Calculations on Li2MnCrO4 (space group C2/c) with r2SCAN+U yield a ρ of 4.29 g/cm³ and a formation energy ΔE_cp relative to the most competing phases of 17 meV/atom. With r²SCAN, we obtain for NaLiSrFeN2 (space group P-4n2) a ρ of 3.31 g/cm³, a cohesive energy (E_coh) of 3.45 eV atom⁻¹ and a D(E_F) of 0.507 per eV per atom. Calculations on SnTaS2 (space group P63/mmc) with r2SCAN+rVV10 yield a ρ of 7.28 g/cm³, a formation energy ΔE_cp relative to the most competing phases of -19 meV/atom, a cohesive energy (E_coh) of 5.46 eV atom⁻¹ and a D(E_F) of 0.24 per eV per atom. Experimentally, SnTaS2 (P63/mmc) has a density of 7.31 g/cm³ (density from cell, neutron powder diffraction). With LDA, we obtain for TaCoP (space group Pnma) a ρ of 12.39 g/cm³ and a D(E_F) of 0.66 per eV per atom. Calculations on YAuAs2 (space group P4/nmm) (no spin) with r²SCAN yield a ρ of 8.86 g/cm³, a cohesive energy (E_coh) of 4.14 eV atom⁻¹ and a D(E_F) of 0.215 per eV per atom. With r2SCAN+rVV10, we obtain for CsCu3TiS4 (space group C2221) a ρ of 4.52 g/cm³, a formation energy ΔE_cp relative to the most competing phases of 5 meV/atom and a cohesive energy (E_coh) of 4.37 eV atom⁻¹. Calculations on MnNiRuSn (space group F-43m) with r²SCAN yield a ρ of 9.53 g/cm³, a formation energy ΔE_cp relative to the most competing phases of 20 meV/atom, a cohesive energy (E_coh) of 4.57 eV atom⁻¹ and a D(E_F) of 0.27 per eV per atom. Calculations on HfVFe2 (space group Fm-3m) with GGA-PBEsol yield a ρ of 10.76 g/cm³ and a D(E_F) of 0.97 per eV per atom. Calculations on Li4Ti3O7 (space group P1) with r2SCAN+U yield a ρ of 3.75 g/cm³ and a formation energy ΔE_cp relative to the most competing phases of 2 meV/atom. Calculations on AcTeF (space group P4/nmm) with r2SCAN+rVV10 yield a ρ of 8.10 g/cm³, a formation energy ΔE_cp relative to the most competing phases of 49 meV/atom and a cohesive energy (E_coh) of 5.53 eV atom⁻¹. Calculations on Cu2CoCrO4 (space group P-3m1) with r2SCAN+U yield a ρ of 6.07 g/cm³ and a formation energy ΔE_cp relative to the most competing phases of 14 meV/atom. With r²SCAN, we obtain for Zr5Zn3 (space group P63/mcm) a ρ of 6.86 g/cm³, a formation energy ΔE_cp relative to the most competing phases of 56 meV/atom, a cohesive energy (E_coh) of 4.29 eV atom⁻¹ and a D(E_F) of 1.13 per eV per atom. With GGA-PBE, we obtain for TaReCo (space group Imma) a ρ of 16.07 g/cm³, a formation energy ΔE_cp relative to the most competing phases of 105 meV/atom, a cohesive energy (E_coh) of 7.19 eV atom⁻¹ and a D(E_F) of 0.77 per eV per atom. Calculations on NiCoF4 (space group P21/c) with r²SCAN yield a ρ of 5.19 g/cm³, a formation energy ΔE_cp relative to the most competing phases of 34 meV/atom and a cohesive energy (E_coh) of 4.37 eV atom⁻¹. With r²SCAN, we obtain for Ba3SrO4 (space group Pm-3m) a ρ of 5.74 g/cm³, a formation energy ΔE_cp relative to the most competing phases of 36 meV/atom and a cohesive energy (E_coh) of 5.19 eV atom⁻¹. With r2SCAN+U+rVV10, we obtain for KNaMn2O4 (space group P21/m) a ρ of 4.10 g/cm³.